{"formula": "Hf2SnSe6", "sg": "P-31m", "case": "2D sheet, 2 ML", "xc": "HSE12", "electron affinity (EA) [eV]": 5.48}
{"formula": "Cs2AuBr7", "sg": "I4/mmm", "case": "(100) surface, 11.9 Å film", "xc": "r²SCAN", "electron affinity (EA) [eV]": 5.27}
{"formula": "AlCl3", "case": "Sn substituting for Al in a sheet, 1 in 8", "xc": "HSE06", "electron affinity (EA) [eV]": 5.20}
{"formula": "Rb2CdF2Cl2 (100) surface", "sg": "I4/mmm", "case": "9.1 Å thick", "xc": "PBEsol", "electron affinity (EA) [eV]": 2.40}
{"formula": "hexagonal Gd2O3 (0001) surface", "sg": "P-3m1", "case": "17.5 Å thick", "xc": "r²SCAN", "electron affinity (EA) [eV]": 1.88, "observed": "Gd2O3 (Ia-3): electron affinity 2.5 eV"}
{"formula": "Sr4PbS5 (100) surface", "sg": "I4/mmm", "case": "8.4 Å thick", "xc": "r²SCAN+rVV10", "electron affinity (EA) [eV]": 2.40}
{"formula": "ordered Sn0.5Ge0.5Se", "sg": "P21/m", "case": "2D sheet, 1-layer", "xc": "vdW-DF-C09", "electron affinity (EA) [eV]": 3.47}
{"formula": "InMnI3 (001) surface", "sg": "C2/m", "case": "10.6 Å thick", "xc": "optB88-vdW", "remark": "not the ground state", "electron affinity (EA) [eV]": 4.14}
{"formula": "LiVF6", "sg": "C2/m", "case": "(100) surface, 11.3 Å film", "xc": "HSE06", "electron affinity (EA) [eV]": 6.69}
{"formula": "YFBr2", "case": "neutral vacancy on the yttrium sublattice in a sheet, 36-atom supercell", "xc": "r²SCAN", "electron affinity (EA) [eV]": 6.90}
{"formula": "ScTaO4", "sg": "P2/m", "case": "2D sheet, 1-layer", "xc": "HSE06+D3(BJ)", "electron affinity (EA) [eV]": 3.92}
{"formula": "Ag2CdSiS4 (100) surface", "sg": "I-42m", "case": "11.0 Å thick", "xc": "SCAN+rVV10", "electron affinity (EA) [eV]": 5.01}
{"formula": "KNa2P (110) surface", "sg": "Fm-3m", "case": "12.7 Å thick", "xc": "HSE06", "electron affinity (EA) [eV]": 2.32}
{"formula": "Rb2ZrBr6", "case": "thin (111)-oriented layer, approximately 12 Å thick, indexed in the unit cell of the ordered structure", "xc": "r²SCAN", "electron affinity (EA) [eV]": 3.43}
{"formula": "HgZn2Te3 (010) surface", "sg": "Imm2", "case": "19.7 Å thick", "xc": "vdW-DF3-opt2", "electron affinity (EA) [eV]": 4.44}
{"formula": "ordered LaAs0.5Sb0.5 (11-20) surface", "sg": "P63/mmc", "case": "8.8 Å thick", "xc": "PBEsol", "electron affinity (EA) [eV]": 3.14}
{"formula": "Cu2HgGeSe2Te2 (110) surface", "sg": "Fmm2", "case": "11.9 Å thick", "xc": "LDA", "electron affinity (EA) [eV]": 4.55}
{"formula": "CsIF (110) surface", "sg": "I4/mmm", "case": "6.2 Å thick", "xc": "r²SCAN", "electron affinity (EA) [eV]": 2.88}
{"formula": "RbPO3 (100) surface", "sg": "P21/c", "case": "11.9 Å thick", "xc": "PBEsol", "electron affinity (EA) [eV]": 1.24}
{"formula": "Bi3AsSe3 (010) surface", "sg": "P21/m", "case": "6.3 Å thick", "xc": "LDA", "electron affinity (EA) [eV]": 4.62}
{"formula": "Y2NiZnO6 (11-20) surface", "sg": "R-3", "case": "10.9 Å thick", "xc": "PBEsol", "electron affinity (EA) [eV]": 5.74}
{"formula": "AgCrO3F", "sg": "C2/m", "case": "sheet, 1 layer", "xc": "HSE06+D3", "electron affinity (EA) [eV]": 4.98}
{"formula": "LaYO3 (10-11) surface", "sg": "P6/mmm", "case": "8.1 Å thick", "xc": "PBEsol", "electron affinity (EA) [eV]": 1.54}
{"formula": "CuHgSI (010) surface", "sg": "Pna21", "case": "8.3 Å thick", "xc": "HSE06", "electron affinity (EA) [eV]": 3.86}